Simulation summary

hydroxylated m-ZrO$_2$($\bar{1}$11), bridging OH coverage 4.5 nm⁻², reaction O-H* + Hf(NMe2)4 → O-Hf(NMe2)3* + HNMe2 (Hf(NMe2)4 = tetrakis(dimethylamido)hafnium) at a full inhibitor layer of (dimethylamino)trimethylsilane (bound by SiMe3(NMe2) + H* → SiC3H9* + C2H7N; 3.0 per nm²), surface cell area 1.33 nm², p = 10 Pa by transition-state theory on rev-vdW-DF2//r2SCAN+rVV10 (remark: not checked against measurements; from a constrained structure, not a true saddle; with estimated vibrations) -> Arrhenius activation energy of the reaction from the adsorbed state (250 °C) 4.06 eV, log10 of the rate constant of the reaction from the adsorbed state in s⁻¹ (250 °C) -32.1, log10 of the reaction probability per collision (250 °C) -46.3
clean tungsten (110) surface, reaction [C2H3O2]* + MoF6 → F* + [C2H3O2]MoF5* at a full inhibitor layer of acetic acid (bound by AcOH → C2H3O2* + ½ H2; 7.4 per nm²), surface cell area 1.48 nm², p = 10 Pa by transition-state theory on r2SCAN+rVV10 (remark: not checked against measurements; each molecule is taken to wait as the bound ion; the adsorbed precursor is ionized, so this holds only at about one per cell; with estimated vibrations) -> Arrhenius activation energy of the reaction from the adsorbed state (400 °C) 3.19 eV, log10 of the prefactor of the reaction from the adsorbed state in s⁻¹ (400 °C) 12.0, log10 of the rate constant of the reaction from the adsorbed state in s⁻¹ (400 °C) -11.9
clean ruthenium (0001) surface, reaction HfCpCl3 → C5H4Cl3Hf* + H* (by C-H scission; HfCpCl3 = trichloro(cyclopentadienyl)hafnium) at a full inhibitor layer of acetylacetone (enol) (bound by Hacac → C5H7O2* + ½ H2; 2.5 per nm²), surface cell area 1.57 nm², p = 10 Pa by transition-state theory on optB88-vdW//r2SCAN+rVV10 (remark: not checked against measurements; the inhibitors move aside, over an unknown barrier; with estimated vibrations) -> Arrhenius activation energy of the reaction from the adsorbed state (250 °C) 0.76 eV, log10 of the rate constant of the reaction from the adsorbed state in s⁻¹ (250 °C) 4.7, log10 of the reverse rate constant in s⁻¹ (250 °C) 4.3, log10 of the reaction probability per collision (250 °C) -5.9
a-HfO$_2$ (6.7 OH/nm²), reaction [C4H10O3P]H* + Ru(EtCp)2 → [C4H10O3P]Ru(EtCp)* + EtCpH (Ru(EtCp)2 = bis(ethylcyclopentadienyl)ruthenium) at a full inhibitor layer of butylphosphonic acid (bound by BuPO3H2 + OH* → PC4H10O3* + H2O; 3.3 per nm²), surface cell area 1.19 nm², p = 10 Pa by transition-state theory on optB88-vdW//r2SCAN+rVV10 (remark: not checked against measurements; from a constrained structure, not a true saddle; one patch of a glass that a learned potential made; with estimated vibrations) -> Arrhenius activation energy of the reaction from the adsorbed state (250 °C) 2.65 eV, log10 of the rate constant of the reaction from the adsorbed state in s⁻¹ (250 °C) -13.0, log10 of the reverse rate constant in s⁻¹ (250 °C) 3.4, log10 of the reaction probability per collision (250 °C) -22.1
amorphous Si$_3$N$_4$, surface groups: 4.3 NH$_2$/nm² + 4.3 NH/nm², reaction CH3O3S* + H2O → MeSO3H + OH* at a full inhibitor layer of methanesulfonic acid (bound by MeSO3H + NH2* → CH3SO3* + NH3; 3.4 per nm²), surface cell area 1.16 nm², p = 10 Pa by transition-state theory on r2SCAN+rVV10 (remark: this method missed its lab check on layers' densities and losses; its edge-sharing tetrahedra may be unusually reactive; one patch of a glass that a learned potential made; the slab has a lower form) -> Arrhenius activation energy of the reaction from the adsorbed state (250 °C) 1.67 eV, log10 of the prefactor of the reaction from the adsorbed state in s⁻¹ (250 °C) 11.7, log10 of the rate constant of the reaction from the adsorbed state in s⁻¹ (250 °C) -4.4, log10 of the reverse rate constant in s⁻¹ (250 °C) -3.4, Arrhenius activation energy of desorption of the gaseous product (250 °C) 1.16 eV, log10 of the prefactor of desorption of the gaseous product in s⁻¹ (250 °C) 18.2
hydroxylated α-cristobalite SiO$_2$(101) (4.9 single silanols/nm²), reaction O-H* + SiMe3(NMe2) → O-SiMe3* + HNMe2 (SiMe3(NMe2) = (dimethylamino)trimethylsilane), surface cell area 1.63 nm², p = 10 Pa by transition-state theory on optB88-vdW//r2SCAN+rVV10 (remark: r2SCAN+rVV10 missed its lab check on sticking probabilities) -> Arrhenius activation energy of the reaction from the adsorbed state (250 °C) 0.69 eV, log10 of the rate constant of the reaction from the adsorbed state in s⁻¹ (250 °C) 4.8, log10 of the reverse rate constant in s⁻¹ (250 °C) 3.5, log10 of the reaction probability per collision (250 °C) -2.7
Cu2O(100) with 5.6 bridging OH per nm² (a model of copper's native oxide), reaction O-H* + HfCl4 → O-HfCl3* + HCl at a full inhibitor layer of butylphosphonic acid (bound by BuPO3H2 + OH* → PC4H10O3* + H2O; 5.6 per nm²), less one molecule per cell,, 1.43 nm² cell, gas at 10 Pa by transition-state theory on rev-vdW-DF2//r2SCAN+rVV10 (remark: not checked against measurements; from a constrained structure, not a true saddle; the reference layer relaxed to a lower form; the true top may be higher; with estimated vibrations) -> Arrhenius activation energy of the reaction from the adsorbed state (250 °C) 1.51 eV, log10 of the rate constant of the reaction from the adsorbed state in s⁻¹ (250 °C) -2.0, log10 of the reaction probability per collision (250 °C) -15.4
a-Al$_2$O$_3$ (7.2 OH/nm²), reaction O-H* + Si2H6 → O-SiH3* + SiH4, surface cell area 1.11 nm², p = 10 Pa by transition-state theory on ωB97M-V//r2SCAN+rVV10 (remark: r2SCAN+rVV10 missed its lab check on sticking probabilities; includes a surface proton's move; one patch of a glass that a learned potential made; other bonds change too; the slab has a lower form) -> Arrhenius activation energy of the reaction from the adsorbed state (250 °C) 0.97 eV, log10 of the rate constant of the reaction from the adsorbed state in s⁻¹ (250 °C) 2.3